Simulation summary

compound	symmetry	case	functional	remark	result
Ir(111)-(2×2) with 0.25 ML of O in fcc sites	-	Cl atom (bonded to Si) of intact adsorbed SiHCl3, adsorbed at a surface density of 0.98 × 10¹⁴ per cm²	r2SCAN on r2SCAN+rVV10 geometries	partly dissociated, with a bond stretched by over 18%; at best metastable, as a reacted form is lower	Bader charge of Cl (ground state) -0.70 e; Bader charge of Cl (with the core hole, counting its charge) -0.04 e; adsorbate's gain of Bader electrons with the core hole (which overstates the charge transfer) 0.62
amorphous SiO2 with 4.1 OH per nm²	-	Cl atom (bonded to Ga; one of 3 alike) of intact adsorbed GaCl3, coverage 0.69 per nm²	r2SCAN on r2SCAN+rVV10 geometries	one small patch, and a learned potential made the glass; the surface is metastable, as it has a lower form	Bader charge of Cl (ground state) -0.57 e; Bader charge of Cl (with the core hole, counting its charge) 0.14 e; adsorbate's gain of Bader electrons with the core hole (which overstates the charge transfer) 0.08; range of the initial-state Cl 2p3/2 shifts over the like atoms (highest less lowest) 0.43 eV
pristine Ru(0001)	-	Cl atom (in ClGe; bonded to Ge) of reacted GeCl4 (split into ClGe (on Ru) and 3 × Cl (on Ru)), adsorbed at a surface density of 0.99 × 10¹⁴ per cm²	r2SCAN on r2SCAN+rVV10 geometries	other products may be lower; a charge-transfer final state, so the main line may lie higher	Bader charge of Cl (with the core hole, counting its charge) 0.04 e; adsorbate's gain of Bader electrons with the core hole (which overstates the charge transfer) 0.90
hydroxylated monoclinic HfO₂(1̄11) surface (2.3 terminal OH/nm², 2.3 bridging OH/nm²)	-	Cl atom (bonded to Mo, and to Hf of the surface) of intact adsorbed MoO2Cl2, adsorbed at a surface density of 0.76 × 10¹⁴ per cm²	r2SCAN on r2SCAN+rVV10 geometries	-	Bader charge of Cl (ground state) -0.63 e; Bader charge of Cl (with the core hole, counting its charge) 0.04 e; adsorbate's gain of Bader electrons with the core hole (which overstates the charge transfer) 0.22
NH₂- and NH-covered beta-phase Si₃N₄(0001) (6.0 and 6.0 per nm², respectively)	-	Cl atom (in Cl3Hf; bonded to Hf; accepting an H bond from N; one of 2 alike) of the adsorbed product of the step N-H* + HfCl4 → N-HfCl3* + HCl, adsorbed at a surface density of 0.67 × 10¹⁴ per cm²	r2SCAN on r2SCAN+rVV10 geometries	the product may have lower forms	Bader charge of Cl (ground state) -0.71 e; Bader charge of Cl (with the core hole, counting its charge) 0.04 e; adsorbate's gain of Bader electrons with the core hole (which overstates the charge transfer) 0.23; range of the initial-state Cl 2p3/2 shifts over the like atoms (highest less lowest) 0.21 eV
chlorine-passivated Si(100)-2×1 surface with a single Cl on every dimer atom	-	Cl atom (bonded to Si of the surface) of reacted ClF3 (split into Cl (on Si) and 3 × F (on Si)), adsorbed at a surface density of 0.85 × 10¹⁴ per cm²	r2SCAN on r2SCAN+rVV10 geometries	other products may be lower	Bader charge of Cl (ground state) -0.71 e; Bader charge of Cl (with the core hole, counting its charge) -0.04 e; adsorbate's gain of Bader electrons with the core hole (which overstates the charge transfer) 0.35
pristine am-InGaZnO₄ surface	-	Cl atom (bonded to Hf, and to Zn of the surface) of intact adsorbed HfCl4, adsorbed at a surface density of 0.86 × 10¹⁴ per cm²	r2SCAN on r2SCAN+rVV10 geometries	one small patch, and a learned potential made the glass	Bader charge of Cl (ground state) -0.63 e; Bader charge of Cl (with the core hole, counting its charge) 0.05 e; adsorbate's gain of Bader electrons with the core hole (which overstates the charge transfer) 0.26
a-Al₂O₃ with OH coverage of 7.2 nm⁻²	-	Cl atom (bonded to Si; accepting an H bond from O; one of 2 alike) of intact adsorbed Si(nPr)Cl3, adsorbed at a surface density of 0.90 × 10¹⁴ per cm²	r2SCAN on r2SCAN+rVV10 geometries	one small patch, and a learned potential made the glass; the surface is metastable, as it has a lower form; at best metastable, as a reacted form is lower; a bond of the surface opens	Bader charge of Cl (ground state) -0.76 e; Bader charge of Cl (with the core hole, counting its charge) -0.02 e; adsorbate's gain of Bader electrons with the core hole (which overstates the charge transfer) 0.12
pristine Mo(110)	-	Cl atom (in Cl2Mo; bonded to Mo, and to Mo of the surface) of the adsorbed product of the step MoCl3* → MoCl2* + Cl* (earlier: MoCl5 dissociates at its bond to Cl, then the fragment gives Cl to the face), adsorbed at a surface density of 0.89 × 10¹⁴ per cm²	r2SCAN on r2SCAN+rVV10 geometries	the product may have lower forms	Bader charge of Cl (ground state) -0.63 e; Bader charge of Cl (with the core hole, counting its charge) -0.07 e; adsorbate's gain of Bader electrons with the core hole (which overstates the charge transfer) 0.70
Cu	Fm-3m	Cl on Cu's site at the top of the slip by 1/2[1-10] on (110)	r2SCAN	-	Bader charge of Cl (on the site nearest the fault plane) -0.62 e; distance from Cl to its nearest atom (on the site nearest the fault plane) 2.36 Å; Bader charge of Cl (far from the fault) -0.61 e; distance from Cl to its nearest atom (far from the fault) 2.601 Å; relaxation volume (far from the fault) 8.4 Å³
bare NiSi(010), in the setting Pnma, whose b is the shortest axis	-	Cl atom (bonded to Sn, and to Si of the surface; one of 2 alike) of intact adsorbed SnCl4, coverage 0.89 per nm²	r2SCAN on r2SCAN+rVV10 geometries	the thin slab distorts; the surface is metastable, as it has a lower form; partly dissociated, with a bond stretched by over 18%; at best metastable, as a reacted form is lower	Bader charge of Cl (ground state) -0.73 e; Bader charge of Cl (with the core hole, counting its charge) -0.09 e; adsorbate's gain of Bader electrons with the core hole (which overstates the charge transfer) 0.48